CuBa₂O₃ [Immm], (1 0 0) facet, film 9.4 angstroms in thickness; r2SCAN; density of electronic states g(E) within roughly 0.2 eV on either side of the Fermi level 0.243 states/eV per atom
Ga₂Au₄Y₃ [C2/m], (1 1 0) facet, film 8.2 angstroms in thickness; HISS+SOC; density of electronic states g(E) within roughly 0.2 eV on either side of the Fermi level 0.423 states/eV per atom
GaVHf, (100) thin film, approximately 9 Å thick, indexed in the ordered unit cell, with Al on the outermost Ga sites; PBEsol; density of electronic states g(E) within roughly 0.2 eV on either side of the Fermi level 1.063 states/eV per atom
RuGaO4, (001) film, about 8 Å thick ({101} on the underlying tetragonal axes), with Se for the outermost O; HSE06; density of electronic states g(E) within roughly 0.2 eV on either side of the Fermi level 0.246 states/eV per atom
IrTa [Pmma], (1 0 0) facet, film 6.9 angstroms in thickness; r2SCAN; density of electronic states g(E) within roughly 0.2 eV on either side of the Fermi level 1.096 states/eV per atom
SnCuZr [P6̄m2], (112̄0) facet, film 8.8 angstroms in thickness; HSE06; density of electronic states g(E) within roughly 0.2 eV on either side of the Fermi level 0.445 states/eV per atom
SnCuAg₂Se₄ [I4̄2m], (1 0 0) facet, film 11.4 angstroms in thickness; HSE06; density of electronic states g(E) within roughly 0.2 eV on either side of the Fermi level 0.292 states/eV per atom
SnAuBa, (100) thin film, approximately 10 Å thick, indexed in the ordered unit cell, with Sb on the outermost Sn sites; PBEsol; density of electronic states g(E) within roughly 0.2 eV on either side of the Fermi level 0.478 states/eV per atom
Co₂RhSc₃ [P4/mmm], (1 0 1) facet, film 5.9 angstroms in thickness; PBEsol (remark: doubtful); density of electronic states g(E) within roughly 0.2 eV on either side of the Fermi level 0.746 states/eV per atom; spin polarisation of the electronic states near the Fermi level -2.41 %
InNbZr₂ [P4/mmm], (1 1 0) facet, film 5.0 angstroms in thickness; LDA (VWN); density of electronic states g(E) within roughly 0.2 eV on either side of the Fermi level 1.261 states/eV per atom
MgHfZrPd [P4mm], (110) surface, 13.8 Å film; r2SCAN; density of electronic states g(E) within roughly 0.2 eV on either side of the Fermi level 0.762 states/eV per atom
In₂Ag₂AuPd₂ [C2/m], (1 0 0) facet, film 4.6 angstroms in thickness; r2SCAN (remark: doubtful); density of electronic states g(E) within roughly 0.2 eV on either side of the Fermi level 0.389 states/eV per atom
Rh2InP [Pmmn], (100) surface, 3.5 Å film; LDA (remark: doubtful); density of electronic states g(E) within roughly 0.2 eV on either side of the Fermi level 0.395 states/eV per atom
ZnAuCa₄ [P4/mmm], (1 0 1) facet, film 10.5 angstroms in thickness; mTASK; density of electronic states g(E) within roughly 0.2 eV on either side of the Fermi level 0.754 states/eV per atom
La3NiIn3Ge2 [P-62m]; r2SCAN; density of electronic states g(E) within roughly 0.2 eV on either side of the Fermi level 0.560 states/eV per atom
RuB₂, (110) thin film, thickness ≈ 7 Å; rMGGAC; density of electronic states g(E) within roughly 0.2 eV on either side of the Fermi level 0.325 states/eV per atom